Computed values

Formula	Space group	Method	Computed band gap [eV]
ThCuTlPo3	Cmcm	r2SCAN+rVV10	1.14